- monoclinic TiSiO₄ (P2/c), at 16 GPa: LDA (VWN) calculated energy band gap 2.41 eV
- rhombohedral NbTaLi₂O₆ (R3): HSE06@PBE calculated energy band gap 5.44 eV
- tetragonal Hf₂SrCaO₆ (P4/mmm): PBE calculated energy band gap 3.79 eV
- Pb3ZrTi2O9 (P4mm), +0.75% biaxial strain in the (001) plane: PBE calculated energy band gap 1.82 eV
- CoIn3 (P42/mnm), -1.5% biaxial strain in the (001) plane: SCAN calculated energy band gap 0.00 eV
- 3R-MoS₂, +0.75% biaxial strain in the (0001) plane: rev-vdW-DF2 calculated energy band gap 0.83 eV
- Sb4SeTe5 (Cm): vdW-DF-C09 calculated energy band gap 0.00 eV
- monoclinic Ti₃ZrHf₂N₆ (Cm), +2% biaxial strain in the (001) plane: rev-vdW-DF2 calculated energy band gap 0.00 eV
- Ga2AlSbAs2 (P3m1): HSE06 calculated energy band gap 0.51 eV
- InGa3As4 (P-4m2): GW (G0W0 from PBE) calculated energy band gap 0.85 eV [experimental value: In0.25Ga0.75As (alloy, F-43m): band gap 1.18 eV (film, strained on GaAs, optical measurement)]
- alpha-CdSO₄, +3% biaxial strain in the (001) plane, other dimensions held: PBE0@PBE calculated energy band gap 5.35 eV
- cubic TlCsF₃ (Fm-3m): revPBE calculated energy band gap 1.77 eV